Simulation summary

Formula & Space group & System & Method & Remark & Cell spin magnetic moment [Bohr magnetons] & Largest local magnetic moment (spin contribution) [Bohr magnetons] \\
\hline
O1-NiO$_{2}$ & P$\bar{3}$m1 & Br$_{\mathrm{O}}$, 16.7% Br & r²SCAN+D3(BJ) & - & 1 & 0.355 \\
Hg3SSeTe & Imm2, #44 & As atom occupying a S lattice site, on 1 of 5 sublattice sites & HSE06 & doubtful & 0.500 & 0.116 \\
CaAl$_{2}$Te$_{4}$ & Cccm & Bi$_{\mathrm{Te}}$ (site 2 of 2), 1 in 16 & TASK & - & 1 & 0.285 \\
ZrSiO4 & I41/amd & Be substituting for Si, 12.5% Be & PBEsol & - & 1.928 & 0.268 \\
rhombohedral BaTiO3 & R3m & Cr substituting for Ti, 7.14% Cr & PBEsol & - & 2 & 1.581 \\
Ti$_{3}$InN & Pm$\bar{3}$m & Fe$_{\mathrm{In}}$, 1 in 8 & r²SCAN & doubtful: the moment doesn't fit the electron count, so bands are partly filled on this k-mesh & 4.842 & 2.780 \\
γ-TiAl & P4/mmm & Co substituting for Al, 1 in 16 & HSE06 & - & 0.077 & 1.876 \\
monoclinic LaTaO4 & P21/c & C substituting for O (site 3 of 4), 6.25% C & vdW-DF-cx & - & 2 & 0.667 \\